Computed values

* BaSb2O6 (Pbam): HISS transverse acoustic velocity v$_T$ in polycrystalline form 3.679 km/s, Debye temperature (elastic) 513.0 K
* tetragonal TiPtAu$_2$ (P4/mmm, tetragonal): PBEsol transverse acoustic velocity v$_T$ in polycrystalline form 1.575 km/s, Debye temperature (elastic) 210.4 K
* monoclinic Al$_5$P$_2$Sb$_3$ (C2, monoclinic): PET-MAD-S 1.6 (machine-learned potential) transverse acoustic velocity v$_T$ in polycrystalline form 3.083 km/s, Debye temperature (elastic) 346.5 K
* trigonal Hg$_4$SiGe$_3$Te$_4$ (P3m1, trigonal): rVV10 transverse acoustic velocity v$_T$ in polycrystalline form 1.187 km/s, Debye temperature (elastic) 127.6 K
* monoclinic Mg$_2$PbGeP$_2$As$_2$ (C2, monoclinic): PET-MAD-S 1.6+D3(BJ) (machine-learned potential) transverse acoustic velocity v$_T$ in polycrystalline form 2.343 km/s, Debye temperature (elastic) 266.2 K
* tetragonal Nb$_5$VAl$_2$ (I4/mmm, tetragonal): PET-OMat-S (machine-learned potential) transverse acoustic velocity v$_T$ in polycrystalline form 2.658 km/s, Debye temperature (elastic) 345.2 K
* tetragonal EuAgSF (P4/nmm, tetragonal): PBEsol transverse acoustic velocity v$_T$ in polycrystalline form 2.044 km/s, Debye temperature (elastic) 262.3 K
* monoclinic KNa$_2$Sc$_3$Se$_6$ (Cm, monoclinic): MACE-MPA-0+D3(BJ) (machine-learned potential) transverse acoustic velocity v$_T$ in polycrystalline form 2.472 km/s, Debye temperature (elastic) 284.5 K
* orthorhombic Sc$_2$AlN$_3$ (Pmmm, orthorhombic): r2SCAN transverse acoustic velocity v$_T$ in polycrystalline form 6.398 km/s, Debye temperature (elastic) 959.6 K
* orthorhombic W$_8$AlGa$_3$ (Immm, orthorhombic): PBEsol transverse acoustic velocity v$_T$ in polycrystalline form 2.405 km/s, Debye temperature (elastic) 323.7 K
* monoclinic K$_2$TeO$_3$ (Cc, monoclinic): r2SCAN transverse acoustic velocity v$_T$ in polycrystalline form 1.909 km/s, Debye temperature (elastic) 233.5 K
* orthorhombic Pt$_2$CuGa (Pmmm, orthorhombic): HSE06 transverse acoustic velocity v$_T$ in polycrystalline form 2.054 km/s, Debye temperature (elastic) 285.5 K